Computed values

Task: estimate the r²SCAN result for an O atom (neighbours Ga at 1.89 Å (which has 4 O), Zn at 1.97 Å (4 O), Zn at 2.01 Å (4 O), Zn at 2.04 Å (4 O); 2.21 Å from the defect) at an O vacancy (charge +2; the missing O was bonded to 2 Ga and 1 Zn; nearest metals Ga at 1.7 Å, Zn at 1.9 Å, Ga at 1.9 Å, Zn at 3.3 Å and In at 3.3 Å) in amorphous indium gallium zinc oxide with an atomic ratio of In:Ga:Zn = 1:1:2 (remark: such values missed their lab check; a learned potential made the glass; the structure isn't a minimum in HSE06; includes a lasting rearrangement of the glass).
Answer: ¹⁷O NMR quadrupolar coupling parameter C_Q 2.49 MHz and quadrupole asymmetry parameter η 0.53

Q: What does RPBE//rev-vdW-DF2 give for an adlayer of iPr-dad on Ni/Si-terminated NiSi(111) (1.54 nm² cell, iPr-dad: 1,4-diisopropyl-1,4-diazabutadiene) (remark: not checked against measurements; the surface itself rearranges; a forced packing, past saturation)?
A: The integral adsorption energy per adsorbate at 3.2 nm⁻² (negative if bound) is 2.78 eV.

Task: estimate the HISS result for doubly H-occupied O vacancy in low-density a-InGaZnO4, ρ = 4.75 g cm⁻³ (averaged across sites) (remark: a learned potential made the glass; not checked against measurements).
Answer: energy of reaction per H for incorporation of H from H2 gas into the vacancy, q = 0 before and 0 after filling, EF at CBM (negative = exothermic) 0.02 eV and energy of reaction per H for incorporation of H from H2 gas into the vacancy, q = +2 before and 0 after filling, EF at CBM (negative = exothermic) -0.68 eV

Task: estimate the B3LYP-D4/C-PCM result for the breaking of the Ge-Si bond in a cluster model of SiGe, Ge(OH)2F-SiH3, on reaction with OH⁻ in the aqueous phase (3 additional explicit H₂O, etchant at 1 mol L⁻¹, associative reaction path) (remark: this method missed its lab check; ωB97M-V's barriers for Ge and SiGe are far above those from measured etch rates).
Answer: Gibbs free energy increase at 25 °C between the two points that define the ωB97M-V barrier 130.6 kJ mol⁻¹

Task: estimate the HSE result for a Si-O• centre near the interface of SiO2 on Si(111), model 2 (in the amorphous SiO2, 0.7 Å away from interface 2) (remark: one site in one model; this method missed its lab check).
Answer: isotropic part of the 17O hyperfine tensor at the atom with the largest spin, charge state 0 -17.0 MHz

Q: What does transition-state theory on optB88-vdW//r²SCAN+rVV10 give for tetrakis(dimethylamido)hafnium adsorbed on a full inhibitor layer of ethanol (bound by EtOH → C2H5O* + ½ H2; 5.9 per nm²), less one molecule per cell, on clean (110) facet of Mo (1.54 nm² surface unit cell) (remark: not checked against measurements; the reference layer relaxed to a lower form; with estimated vibrations)?
A: The log10 of the rate constant for non-dissociative desorption in s⁻¹ at 150 °C is 10.4 and the log10 of the rate constant for non-dissociative desorption in s⁻¹ at 250 °C is 12.0.

Task: estimate the transition-state theory on r²SCAN+rVV10 result for the reaction Si-H* + aniline → Si-NHPh* + H2 on Si(100)-(2×1), with one OH and one H on each dimer, and every OH on the same side of the row (1.18 nm² cell, gas at 10 Pa) (remark: this method missed its lab check on sticking probabilities; with estimated vibrations).
Answer: lg(A/s⁻¹) for the forward reaction of the adsorbed reactant, T = 250 °C 12.9 and log10 k_fwd (k_fwd in s⁻¹, adsorbed reactant) at 250 °C -4.4

Task: estimate the ωB97X-D3(BJ) result for gaseous HfCp2Me⁻ (singlet, anion of: bis(cyclopentadienyl)(methyl)hafnium) (remark: more diffuse functions might bind the anion more).
Answer: net Hirshfeld charge on the Hf atom 0.30 e, sum of Hirshfeld atomic charges over each C5H5 ligand -0.47 e and q_Hirshfeld(CH₃) -0.36 e

Q: What does HSE06//r²SCAN+rVV10 give for H/β-Ga2O3(010) (reconstructed, no other adsorbates, H coverage 2.9 nm⁻²) (surface unit cell of 1.37 nm²) (remark: a rebuilt layer, which a real surface needn't reach)?
A: The valence band edge of the top half of the slab, referenced to the vacuum level is -7.84 eV and the conduction band edge of the slab's upper half on the absolute (vacuum) scale is -3.40 eV.

Task: estimate the HSE06 on r²SCAN geometries result for an O atom (of a hydroxyl; neighbours Ga at 1.87 Å (which has 5 O), In at 2.18 Å (6 O); H at 0.984 Å; 0.98 Å from the defect) at interstitial H (charge +1; as a hydroxyl; nearest metals Ga at 2.5 Å, Ga at 2.6 Å, In at 2.7 Å, Ga at 2.7 Å and In at 2.9 Å) in amorphous In-Ga oxide (In:Ga = 1:2) (remark: such values missed their lab check; a learned potential made the glass; includes a lasting rearrangement of the glass).
Answer: ¹⁷O NMR quadrupolar coupling parameter C_Q 6.81 MHz and quadrupole asymmetry parameter η 0.37

Q: What does binary-encounter-Bethe (BEB) theory on Hartree-Fock orbitals with an ωB97M-V threshold give for gaseous As(NH2)3 (name: triaminoarsine) (remark: not checked against measurements)?
A: The total electron-impact ionization cross section at 10 eV is 0.213 Å², the total electron-impact ionization cross section at 12 eV is 0.741 Å², the total electron-impact ionization cross section at 15 eV is 1.94 Å², the total electron-impact ionization cross section at 20 eV is 4.21 Å², the total electron-impact ionization cross section at 30 eV is 7.64 Å² and the total electron-impact ionization cross section at 50 eV is 10.5 Å².

Q: What does r²SCAN give for the point defect In_{As} in CuAu-I ordered In0.5Ga0.5As (No. 115) (total magnetic moment 1 μB for q = +1 and 0 μB for q = 0) (remark: such barriers missed their lab check, and real ones can be far lower)?
A: The classical electron-capture energy barrier from the crossing of the configuration-coordinate curves, initial charge +1 is 0.00 eV and the Eb,p (classical, CC diagram, q = 0 before capture) is 0.01 eV.

Q: What does r²SCAN+rVV10 give for one He atom in HfSiO4 glass (at the bottleneck of one simulation cell, within a ring of 2 Hf, 3 Si and 5 O, centered 2.28 Å from the nearest atom of the unperturbed glass, shortest contact He···O 2.39 Å) (remark: a learned potential made the glass)?
A: The hop distance over the barrier is 4.9 Å, the max. net displacement of a matrix atom in the diffusion jump is 0.1 Å, the energy barrier for that single jump from its higher-energy side at coarser settings is 0.16 eV and the single-hop migration barrier from the deeper site (coarser settings) is 0.28 eV.

Task: estimate the r²SCAN+rVV10 result for polar orthorhombic (Pca21) ZrO2 with Er on 18.8% of the cation sites and compensating vacancies on 4.69% of the O sites (stress-free, one quasi-random Zr26Er6O61 cell, single domain, axis 1 the long one and 3 along the polarization as counted from fluorite) (remark: not checked against measurements; the polar phase is strongly distorted; a more distorted form of the stress-free polar phase is lower).
Answer: piezoelectric tensor component d33 -0.7 pm/V, piezoelectric tensor component d31 6.9 pm/V, piezoelectric tensor component d32 -2.3 pm/V, piezoelectric tensor component d15 6.0 pm/V, piezoelectric tensor component d24 14.5 pm/V and piezoelectric strain coefficient d33,f of a laterally clamped film, along c 0.19 pm/V

Q: What does optB88-vdW//r²SCAN+rVV10 give for the reaction HfCp(NMe2)3 → Hf(C5H5)(NMe2)2* + NMe2* (HfCp(NMe2)3 = (cyclopentadienyl)tris(dimethylamido)hafnium) on clean (111) facet of Cu (0.88 nm² surface unit cell) (remark: not checked against measurements)?
A: The energy of the adsorbed products relative to the separated reactants is -0.97 eV.

Q: What does PBEsol ΔSCF on r²SCAN+rVV10 geometries give for a Cl atom (in BCl2; bonded to B; one of 2 alike) of the adsorbed product of the step O-H* + BCl3 → O-BCl2* + HCl on α-cristobalite SiO2(101) surface with 4.9 single silanol groups per nm² (areal coverage of 0.61 per square nanometer) (remark: not checked against measurements; the product may have lower forms)?
A: The Cl 2p3/2 core-level shift (CLS) from the line of Cl bound to B in gas-phase BCl3 is -0.99 eV.